Computed values

Q: What does r²SCAN give for an O atom (bonded to 2 In and 1 Ga; 1.84 Å from the defect) at interstitial H (charge -1; as a hydroxyl; nearest metals In at 2.6 Å, In at 2.8 Å, In at 2.8 Å, In at 2.8 Å and Ga at 2.8 Å) in amorphous In-Ga oxide (In:Ga = 2:1) (remark: such values missed their lab check; a learned potential made the glass; metals trap two of the electrons, and in HSE06 such forms are almost never as stable as charge +1; includes a lasting rearrangement of the glass)?
A: The quadrupole coupling C_Q of ¹⁷O is 3.95 MHz and the field-gradient asymmetry η is 0.46.

Q: What does r2SCAN with semicore states give for an O atom (bonded to 3 In and 1 Zn at 2.09 to 2.21 Å) in amorphous In-Zn oxide (In:Zn = 1:3) (defect-free, quenched sample 7) (remark: such values missed their lab check; a learned potential made the glass)?
A: The quadrupole coupling C_Q of ¹⁷O is 2.75 MHz.

Q: What does r2SCAN with semicore states give for an O atom (bonded to 1 In, 2 Ga and 1 Zn at 1.90 to 2.39 Å) in amorphous 1:4:1 indium-gallium-zinc oxide (defect-free, quenched sample 8) (remark: such values missed their lab check; a learned potential made the glass)?
A: The quadrupole coupling C_Q of ¹⁷O is -3.83 MHz.

Task: estimate the LAK on r2SCAN geometries result for an O atom (bonded to 4 In at 2.11 to 2.24 Å) in amorphous In₂O₃ (defect-free, quenched sample 5) (remark: such values missed their lab check; a learned potential made the glass).
Answer: quadrupole coupling C_Q of ¹⁷O -1.97 MHz